Calculated properties

r²SCAN+D4 run on InAlGa3Sb5 (Cm) (remark: doubtful) finished: extinction coefficient at 589 nm = 1.506